Computed values

pyrite iron disulphide (P = 15 GPa) was studied in r²SCAN, where its frequency of the lowest Γ-point optical mode (negative values denote imaginary frequencies) equals 239.8 cm^-1, its κ_l,avg (300 K) equals 74.85 W/(m·K) and its mean κ_lat of the monoisotopic crystal at T = 300 K equals 82.97 W/(m·K). In experiments on FeS2 (pyrite, Pa-3) at ambient pressure, the thermal conductivity is 38.9 W/(m K) (single crystal, 295 K).

Within PBEsol, SrGaScS4 (P4/nbm, No. 125) is found to have an average electron effective mass of 0.30 m₀.

tricopper silicide (I4/mmm, No. 139) was studied in HSE06, where its N(E) within ~0.2 eV of E_F equals 0.193 states/eV per atom and its avg. Fermi velocity v_F equals 10.73 10⁵ m/s.

Within PET-OMat-S (machine-learned potential), Pb4SnSe3Te2 (R3m) is found to have a volume per atom of 31.7 A^3/atom.

YSc2InN (P4/mmm, No. 123) (under uniaxial strain of +1.5% in the [110] direction, other dimensions fixed) was studied in r²SCAN, where its N(E) within ~0.2 eV of E_F equals 0.481 states/eV per atom, its energy difference ΔE with respect to the unstrained lattice equals 3.048 meV atom⁻¹ and its tension-positive uniaxial stress equals 3.301 GPa.

In3AlP2As2 (Amm2, No. 38) (+1.5% axial strain in the [001] direction) was studied in optPBE-vdW (remark: without LO-TO splitting), where its maximum zone-center phonon frequency (no LO-TO splitting) equals 343 cm^-1.

Within PBEsol, ScGaAlN3 (I4mm, No. 107) (-1.6% axial strain in the [001] direction) is found to have an energy difference ΔE with respect to the unstrained lattice of 2.386 meV atom⁻¹ and a tension-positive uniaxial stress of -4.847 GPa.

AgSrCO3F (P-6m2, No. 187) was studied in HSE06, where its theoretical minimum vertical band gap equals 3.524 eV.

Ga6P2As3Sb (Pmm2, No. 25) (cell parameters taken from In6P2As3Sb) was studied in HISS, where its theoretical energy gap equals 0.00 eV.

Within HSE06, lutetium orthoarsenate (P4/nbm, No. 125) is found to have a heat of formation of -2.40 eV atom⁻¹.

Within GW (G0W0@r²SCAN), LiSn2Cl5 (P1, No. 1) is found to have a theoretical energy gap of 3.99 eV.

Within PBEsol, RuAgO3 (Pmmm, No. 47) is found to have a frequency of the lowest Γ-point optical mode (negative values denote imaginary frequencies) of 115.0 cm^-1.

Within LDA, Ga3AlAsSb3 (P3m1, No. 156) (-2% axial strain in the [11-20] direction) is found to have a N(E) within ~0.2 eV of E_F of 0.037 states/eV per atom, an energy difference ΔE with respect to the unstrained lattice of 3.081 meV atom⁻¹ and a tension-positive uniaxial stress of -1.909 GPa.

Ag3AuTeSe (R3, No. 146) (ε_biax = +0.8% in the (0001) plane) was studied in PBEsol, where its frequency of the lowest Γ-point optical mode (negative values denote imaginary frequencies) equals 47.24 cm^-1.

Within SevenNet-l3i5 (machine-learned potential), Li3LaSb2 (P-3m1, No. 164) (cell parameters taken from Li3LaBi2) (remark: without LO-TO splitting) is found to have a maximum zone-center phonon frequency (no LO-TO splitting) of 318 cm^-1.

Within r²SCAN, Pd5Cd (P4/mmm, No. 123) is found to have a volume per atom of 15.6 A^3/atom.

Within PBEsol, Zr2NbIr2 (Immm) is found to have a volume per atom of 18.7 A^3/atom.

Within HSE06, Mg2LaYPd2Si4 (C222) is found to have a polycrystalline longitudinal elastic wave velocity v_l of 5.911 km s⁻¹, a polycrystalline transverse sound velocity of 3.477 km s⁻¹ and a θ_D from the mean sound velocity of 433.7 K.

CsLaSe2 (P-3m1, No. 164) was studied in PET-OMat-S (machine-learned potential), where its heat of formation equals -1.77 eV atom⁻¹.

Pb4SSe2Te (P4/mmm, No. 123) was studied in r²SCAN, where its heat of formation equals -0.61 eV atom⁻¹.

L12 CrNi3 (under uniaxial strain of +2% in the [001] direction, other dimensions fixed) was studied in SevenNet-l3i5 (machine-learned potential), where its energy difference ΔE with respect to the unstrained lattice equals 3.658 meV atom⁻¹ and its tension-positive uniaxial stress equals 5.202 GPa.

YZr3 (P-6m2, No. 187) was studied in PET-OMat-S (machine-learned potential), where its volume per atom equals 25.2 A^3/atom.

Within PET-OMat-S (machine-learned potential), ZrNbP (I4/mmm, No. 139) (remark: without LO-TO splitting) is found to have a maximum zone-center phonon frequency (no LO-TO splitting) of 329 cm^-1.

Within HISS, Y2AlSi2 (Immm, No. 71) is found to have a N(E) within ~0.2 eV of E_F of 0.340 states/eV per atom.